Calculated properties

Formula & Method & Remark & Metal–substrate distance [Å] \\
\hline
Pt(001)–bixbyite-structured In$_2$O$_3$(110) interface & r²SCAN+rVV10 & - & 2.04 \\
RuAl(110)–CdF$_2$(110) interface & r²SCAN+rVV10 & - & 1.38 \\
Tl(0001)–ZrSiO$_4$(100) interface & r²SCAN+rVV10 & - & 2.30 \\
Ru(0001) on YF3(010) (β-YF3 structure) & r²SCAN+rVV10 & - & 2.48 \\
Pt(001)–MgGa$_2$O$_4$(001) interface & r²SCAN+rVV10 & - & 2.19 \\
Na(110)–diamond-structured C(001) interface & r²SCAN+rVV10 & - & 1.85 \\
Pt(001)–corundum-structured Al$_2$O$_3$(01$\bar{1}$2) interface & r²SCAN+rVV10 & - & 2.05 \\
CuZn(110) on B2O3(01−11) (trigonal boria structure) & r²SCAN+rVV10 & - & 2.56 \\
Pd(111)–MgSiN$_2$(100) interface & r²SCAN+rVV10 & - & 2.06 \\
Co(0001)–LaScO$_3$(001) interface & r²SCAN+rVV10 & - & 1.73 \\
Sn(100)–Ta$_2$O$_5$(100) interface & r²SCAN+rVV10 & - & 2.57 \\
Ti(0001)–MgO(001) interface & r²SCAN+rVV10 & - & 2.18 \\
Ru(0001)–corundum-structured Al$_2$O$_3$(01$\bar{1}$2) interface & r²SCAN+rVV10 & - & 2.06 \\
Al(001)–MgO(110) interface & r²SCAN+rVV10 & - & 2.11 \\
CuZn(110)–polar orthorhombic hafnia-structured ZrO$_2$(210) interface & r²SCAN+rVV10 & - & 1.81 \\
Nb(110)–LiTaO$_3$(11$\bar{2}$0) interface & r²SCAN+rVV10 & - & 1.19 \\
Cu(001) on SiC(110) (zinc blende structure) & r²SCAN+rVV10 & - & 1.84 \\
Pd(111) on B-ended Ta2B(001) (CuAl2 structure) & r²SCAN+rVV10 & - & 1.60 \\
Pt(001)–ZnO(11$\bar{2}$0) interface & r²SCAN+rVV10 & - & 2.07 \\
CuZn(110)–diamond-structured C(001) interface & r²SCAN+rVV10 & - & 1.86 \\
TiAl(101)–Ta-terminated tungsten carbide-structured TaN(10$\bar{1}$2) interface & r²SCAN+rVV10 & - & 1.91 \\
Ni(111)–Ru-terminated RuSi(111) interface & r²SCAN+rVV10 & - & 1.96 \\
Cr(110) on ZrO2(100) (polar orthorhombic hafnia structure) & r²SCAN+rVV10 & - & 1.53 \\
Ru(0001)–bixbyite-structured In$_2$O$_3$(110) interface & r²SCAN+rVV10 & - & 1.53 \\
Ba(110)–TeO$_2$(100) interface & r²SCAN+rVV10 & the interface didn't stay intact & -3.33 \\
Ag(001) on La2SiO5(100) (X1 oxyorthosilicate structure) & r²SCAN+rVV10 & - & 2.52 \\
Ta(110)–LiAlO$_2$(100) interface & r²SCAN+rVV10 & - & 2.18 \\
TiN(001)–tetragonal zirconia-structured ZrO$_2$(101) interface & r²SCAN+rVV10 & - & 1.91 \\
La(111)–Ta-terminated Ta$_2$N(10$\bar{1}$1) interface & r²SCAN+rVV10 & - & 2.03 \\
Pt$_3$Sn(111)–AlPO$_4$(10$\bar{1}$2) interface & r²SCAN+rVV10 & - & 2.26 \\
Mo(110) on LiGaO2(100) (β-NaFeO2 structure) & r²SCAN+rVV10 & - & 1.91 \\
Sn(100)–bixbyite-structured In$_2$O$_3$(110) interface & r²SCAN+rVV10 & - & 2.25 \\